{"formula": "monoclinic HfTa4Nb2C7", "sg": "C2/m", "case": "neutral Ta on the Nb site, 28-atom supercell", "xc": "r2SCAN+SOC", "density of states within about 0.4 eV of the Fermi level [states/eV per atom]": 0.293}
{"formula": "hexagonal CoPtNi6", "sg": "P-6m2", "xc": "DFT (r2SCAN)", "density of states within about 0.4 eV of the Fermi level [states/eV per atom]": 1.296, "spin polarisation near the Fermi level [%]": -75.98, "largest spin moment on one atom [μB]": 2.096}
{"formula": "monoclinic Sn3Si4C3", "sg": "Cm", "case": "neutral C on the Si site (next to 4 Si), 30-atom supercell", "xc": "DFT (r2SCAN)", "mean outward shift of the defect site's first shell of neighbours [Å]": -0.323, "largest shift of a host atom [Å]": 0.349}
{"formula": "Zr5NO2", "sg": "C2/c", "case": "(110) surface, 9.8 Å film", "xc": "r2SCAN+rVV10", "work function [eV]": 3.21}
{"formula": "CaZnIn5", "sg": "P4/mmm", "case": "Na substituting for Ca, 1 in 4", "xc": "DFT-PBEsol", "substitution energy [eV]": 1.20}
{"formula": "cubic IrCo2Ga (110) surface", "sg": "F-43m", "case": "d_slab = 6.2 Å", "xc": "hybrid DFT (HSE06)", "remark": "doubtful: it includes the strain energy of another functional's geometry", "surface energy [J/m²]": 1.50}
{"formula": "hexagonal Sc2SbSe (11-20) surface", "sg": "P-6m2", "case": "d_slab = 3.9 Å", "xc": "hybrid DFT (HSE06)", "remark": "doubtful: it includes the strain energy of another functional's geometry", "surface energy [J/m²]": 0.58}
{"formula": "orthorhombic Hf3Zr2MnGaSb2", "sg": "Amm2", "xc": "DFT-PBEsol", "magnetic moment [μB per atom]": 0.36}
{"formula": "hexagonal Sc3Zr (11-20) surface", "sg": "P-6m2", "case": "d_slab = 9.8 Å", "xc": "TM", "remark": "doubtful: it includes the strain energy of another functional's geometry", "surface energy [J/m²]": 1.59}
{"formula": "monoclinic Ta2WMo2Si3", "sg": "C2/c", "xc": "DFT-PBEsol", "density of states within about 0.4 eV of the Fermi level [states/eV per atom]": 0.496}
{"formula": "tetragonal Ru4RhAl5", "sg": "P4/m", "xc": "hybrid DFT (HSE06)", "remark": "doubtful: it includes the strain energy of another functional's geometry", "formation energy [eV per atom]": -0.96}
{"formula": "LaPt4Zn2Al", "sg": "R-3m", "case": "(10-10) surface, 6.2 Å film", "xc": "hybrid DFT (HSE06)", "work function [eV]": 3.98}
{"formula": "tetragonal HfZrO4", "sg": "I4_1/amd", "case": "neutral Zr on the Hf site, relative to the pure elements, supercell of 24 atoms", "xc": "PET-OMat-S (machine-learned potential)", "formation energy [eV]": 0.27}
{"formula": "MgTaRu2", "sg": "Fm-3m", "case": "neutral Mg-on-Ru antisite, 32-atom cell", "xc": "DFT (r2SCAN)", "density of states within about 0.4 eV of the Fermi level [states/eV per atom]": 0.570}
{"formula": "tetragonal BaMg6Sn2", "sg": "P4/mmm", "case": "neutral Ba-site vacancy, 36-atom supercell", "xc": "r2SCAN+SOC", "remark": "doubtful", "density of states within about 0.4 eV of the Fermi level [states/eV per atom]": 0.342}
{"formula": "orthorhombic Au5Ag6Sn (001) surface", "sg": "Immm", "case": "d_slab = 18.4 Å", "xc": "DFT-PBEsol", "remark": "doubtful", "density of states within about 0.2 eV of the Fermi level [states/eV per atom]": 0.309}
{"formula": "Sr4TiCoO8", "sg": "Cmmm", "case": "neutral O interstitial, 28-atom cell, from the pure elements", "xc": "DFT-PBEsol", "formation energy [eV]": 0.66}
{"formula": "rhombohedral LaZnAsN", "sg": "R3m", "xc": "PET-OMat-S (machine-learned potential)", "formation energy [eV per atom]": -0.77}
{"formula": "rhombohedral Ba2AgSi (11-20) surface", "sg": "R3m", "case": "d_slab = 4.6 Å", "xc": "HSEsol", "work function [eV]": 2.47}
{"formula": "CaTi2O4-type MgAl2O4", "case": "Zr-on-Mg substitution, site fraction 1/6", "xc": "DFT (r2SCAN)", "remark": "doubtful", "net spin moment of the cell [μB]": 0.000, "largest spin moment on one atom [μB]": 0.042}
{"formula": "rhombohedral Ti6VMoC4", "sg": "R3m", "case": "neutral C-site vacancy (next to 6 Ti), relative to the pure elements, supercell of 24 atoms", "xc": "DFT-PBEsol", "formation energy [eV]": 2.61}
{"formula": "tetragonal Na2GaAlO4", "sg": "I-4", "xc": "DFT-PBEsol", "elastic constant C44 [GPa]": 58.41, "highest zone-centre vibration of the computed cell [cm⁻¹]": 749.8, "Poisson's ratio (Hill average)": 0.301, "longitudinal speed of sound in a polycrystal [km/s]": 5.993, "transverse speed of sound in a polycrystal [km/s]": 3.196, "elastic Debye temperature [K]": 456.7}
{"formula": "Hf2RhZn", "case": "(110) slab, ca. 9 Å thick, outermost rhodium exchanged for gold", "xc": "hybrid DFT (HSE06)", "density of states within about 0.2 eV of the Fermi level [states/eV per atom]": 0.756}
{"formula": "monoclinic Y4N2Te3 (010) surface", "sg": "C2/m", "case": "d_slab = 4.0 Å", "xc": "DFT (r2SCAN)", "surface energy [J/m²]": 0.64}
{"formula": "orthorhombic InGaPAs", "sg": "P222_1", "case": "Sb-on-As substitution, site fraction 1/8", "xc": "hybrid DFT (HSE06)", "remark": "doubtful: it includes the strain energy of another functional's geometry", "substitution energy [eV]": 0.63}
{"formula": "cubic YGaF6 (001) surface", "sg": "Fm-3m", "case": "d_slab = 8.1 Å", "xc": "DFT-PBEsol", "surface energy [J/m²]": 0.61}
{"formula": "A-type Y2O3", "sg": "P-3m1", "xc": "HISS", "calculated band gap [eV]": 6.55, "measured": "Y2O3 (cubic, Ia-3): band gap = 5.6 eV"}
{"formula": "orthorhombic CrIr", "sg": "Pmma", "xc": "rMS-RPBEl", "calculated band gap [eV]": 0.00}
{"formula": "monoclinic CaGa4O7", "sg": "C2/c", "case": "P-on-O substitution (site 1 of 4), site fraction 1/14", "xc": "hybrid DFT (HSE06)", "calculated gap between filled and empty levels [eV]": 0.000}
{"formula": "monoclinic HfNb2Te6", "sg": "C2/m", "case": "2D form, 2 monolayers", "xc": "r2SCAN+D3(BJ)", "work function [eV]": 4.93}
{"formula": "tetragonal CoNi3Cu2 (110) surface", "sg": "P4mm", "case": "d_slab = 7.0 Å", "xc": "GAM", "density of states within about 0.2 eV of the Fermi level [states/eV per atom]": 1.369, "largest spin moment on one atom [μB]": 2.026}
{"formula": "tetragonal CsRu2As2 (101) surface", "sg": "I4/mmm", "case": "d_slab = 15.5 Å", "xc": "DFT (r2SCAN)", "density of states within about 0.2 eV of the Fermi level [states/eV per atom]": 0.653}